First-principles data

SnGe3O8 [C2/m], -1% uniaxial strain along [100]
functional: r²SCAN
distance from Ge to its farthest first-shell neighbor: 1.944 Å
⟨ε⊥⟩: 0.322 %